Calculations on the (010) facet of PdSnS in #29 (6.1 Å thin film) with r²SCAN yield a surface energy of 0.99 J/m².
Calculations on Ti3InAl2 in #123 with GGA-PBEsol yield a bulk modulus of 116 GPa.
With N12, we obtain for the (010) facet of In5N2AsSb2 in #8 (6.0 Å thin film) an electron affinity of 4.04 eV.
Calculations on a neutral yttrium antisite on the calcium site (Y_Ca) in CaY2SnN in #123 (cell size N_atoms = 30) with r²SCAN yield a density of states within about 0.4 eV of the Fermi level of 0.442 states/eV per atom.
With r²SCAN, we obtain for the (101) surface of Ti2MoGa2 in P4/mbm (12.1 Å film) a density of states within about 0.2 eV of the Fermi level of 0.642 states/eV per atom.
With HSE, we obtain for a (110) film of Rh5Ni (about 8 Å thick ({100} on the underlying cubic axes), with Co for the outermost Ni) a net magnetic moment of 1.07 μB per atom.
With r²SCAN, we obtain for the (100) surface of Ti8AlSb2 in C2/m (13.3 Å film) a work function of 3.98 eV.
With GGA-PBEsol, we obtain for Ru substituting for V in Mg3V2O8 in Cmce (1 in 4) a substitution energy of 7.25 eV.
With GGA-PBEsol, we obtain for Sc4Au3Sn in R-3m a formation energy of -0.78 eV per atom.
Calculations on a substitutional sulfur impurity at the iodine site (S_I) in matlockite-type BaFI (with 12.5% sulfur) with r²SCAN yield a lattice constant a of 4.622 Å, a lattice constant c of 8.108 Å, a mean distance from the doped site to its 18 nearest neighbours of 3.928 Å and a change in volume per atom of -1.257 %.
Calculations on Cu2Bi2O2SSe in #99 with PBEsol+D3(BJ) (remark: doubtful: it includes the strain energy of another functional's geometry) yield a formation energy of -0.79 eV per atom.
With MS1, we obtain for ordered Mg0.5Zn0.5Se in #8 a formation energy of -1.01 eV per atom.